| formula | space group | system | functional | remark | result |
|---|---|---|---|---|---|
| CoPd₇ | Fm3̄m, cubic | - | r2SCAN meta-GGA | - | unscreened plasma energy of free electrons 6.42 eV; lowest plasmon 7.69 eV; plasmonic quality −ε1/ε2 at 633 nm 0.76; sunlight absorbed by an opaque piece 27 %; daylight through a 10 nm film 23 %; mean interband ε2 from 800 to 2500 nm 42 |
| YSbS₃ | P2₁/m, monoclinic | Te_Sb | HSE06 hybrid DFT | further charges may be stable | transition level above valence band (+1/-1) 0.79 eV; transition level below conduction band (+1/-1) 0.59 eV |
| CuNbS₃ | Pnma, orthorhombic | n-type carriers | r2SCAN + spin-orbit coupling | The undoped crystal's own electrons and holes change the coefficient by 10 μV/K or more up to 10¹⁹ per cm³ at 600 K and up to 10²⁰ at 900 K, and the second set's often at heavier doping and lower temperature too. Those values, of which some even have their sign reversed, hang on the gap, and on giving electrons and holes the same relaxation time. r2SCAN usually makes a gap too narrow | Seebeck coefficient at 600 K (doping 1e+18 per cm³) -1 μV/K |
| Sn₅TeS₄ | C2/m, monoclinic | - | r2SCAN + spin-orbit coupling | The undoped crystal's own electrons and holes change the coefficient by 10 μV/K or more up to 10¹⁹ per cm³ at 300 K, up to 10¹⁹ at 600 K and up to 10²⁰ at 900 K, and the second set's often at heavier doping and lower temperature too. Those values hang on the gap, and on giving electrons and holes the same relaxation time. r2SCAN can close a real gap. HSE06 gives these bands no gap | undoped Seebeck coefficient (900 K) 6 μV/K |
| CsAcHgSe₃ | Cmcm, orthorhombic | - | r2SCAN+rVV10 | - | field gradient Vzz (Hg) -22.9 ×10²¹ V/m²; field gradient's asymmetry (Hg) 0.18 |
| AgInSeS | I2₁2₁2₁, orthorhombic | - | GW (G0W0 from r2SCAN) | - | calculated band gap 1.44 eV |
| PuGa | Immm, orthorhombic | - | r2SCAN meta-GGA | - | lowest plasmon 13.15 eV |
| LiBaGe₂ | Pnma, orthorhombic | - | r2SCAN + spin-orbit coupling | The undoped crystal's own electrons and holes change the coefficient by 10 μV/K or more up to 10²¹ per cm³ at 300 K, up to 10²¹ at 600 K and up to 10²¹ at 900 K, and the second set's often at heavier doping and lower temperature too. Those values hang on the overlap, and on giving electrons and holes the same relaxation time. r2SCAN can close a real gap. HSE06 gives these bands no gap | undoped Seebeck coefficient (c, 300 K) -14 μV/K |
| β-NbON | - | S_N, assuming phase equilibrium with the bulk decomposition products | r2SCAN with HSE06 band edges | further charges may be stable | formation energy with Fermi level at valence band top (charge +1) 0.64 eV |
| Ca4SnP | P4/mmm | - | r2SCAN meta-GGA | - | resistivity times mean free path along worst axis 105 ×10⁻¹⁶ Ω m² |
| MgOs3B4 | Cmcm | 189Os Mössbauer spectrum | r2SCAN meta-GGA | - | mean isomer shift against a source of ¹⁸⁹Ir 0.09 mm/s |
| Nb₁₄RuIr | Cmmm, orthorhombic | - | r2SCAN meta-GGA | - | quadrupole coupling size (Ir) 394 MHz; highest NQR line (Ir) 202 MHz |
| Bi2WO6 | Pca21 | W on Bi's site, site 4a at 0.02 0.58 0.49, in the growth that favours it most | r2SCAN with HSE06 band edges | further charges may be stable | formation energy with Fermi level at valence band top (charge +3) -5.91 eV; formation energy with Fermi level at valence band top (charge +2) -3.23 eV |
| Fm-3m Ni(110) on Pn-3m Cu2O(110) | - | - | r2SCAN+rVV10 | - | interface dipole 0.12 eV |
| YPtCuSi₂ | I4̄m2, tetragonal | - | r2SCAN meta-GGA | - | field gradient Vzz (Y) 0.04 ×10²¹ V/m²; field gradient Vzz (Pt) -7.52 ×10²¹ V/m²; field gradient's asymmetry (Pt) 0.00 |
| Sr₄Nb₂O₉ | P6₃/m, hexagonal | F_O, 6h position, fractional coordinates 0.45, 0.04, 0.25, optimal growth conditions for forming this defect | r2SCAN with HSE06 band edges | - | formation energy with Fermi level at valence band top (charge 0) 1.27 eV |